DFT results

wurtzite-stannite copper zinc silicon selenide; r²SCAN; BTE-calculated LTC along the a axis at 300 K using r2SCAN: 4.98 W/(m K); component of the lattice thermal conductivity tensor along b at 300 K (DFT-r2SCAN, BTE): 4.22 W/(m K); lattice thermal conductivity along the c axis at 300 K (BTE, r2SCAN): 5.42 W/(m K); Λ50 at 300 K (phonon BTE, r2SCAN): 163.8 nm; average LTC at 300 K excluding isotope scattering, from r2SCAN Boltzmann transport calculations: 4.92 W/(m K); four-phonon contribution to the total scattering rate of heat-carrying phonons at 300 K (r2SCAN): 12.8 %
Ge3Te4 (space group Fd-3m); r2SCAN+rVV10; crystallographic density Dx: 5.71 g/cm3; energy above the convex hull of competing phases: 117 meV atom⁻¹; cohesive energy of the solid: 3.11 eV atom⁻¹; electronic DOS g(EF): 0.29 per eV per atom
LaBi2O4I (space group P4/mmm, tetragonal), temperature: 300; HSE06; κph at 300 K along the most thermally conductive direction, from the BTE at the HSE06 level: 5.69 W/(m K); average lattice thermal conductivity without isotope scattering at 300 K from the Boltzmann transport equation using HSE06: 4.14 W/(m K); τ_4ph⁻¹/τ_tot⁻¹ for heat-carrying phonons at T = 300 K (HSE06, Boltzmann equation): 18.3 %; κ-weighted median phonon MFP (HSE06, BTE, 300 K): 11.5 nm; lattice thermal conductivity along the a axis at 300 K from the Boltzmann transport equation with HSE06: 5.69 W/(m K); κL along b at 300 K (BTE, HSE06): 5.69 W/(m K)
Ag2SO3 (space group P21/c), (101) surface; r2SCAN+rVV10; specific surface energy: 0.5 J/m2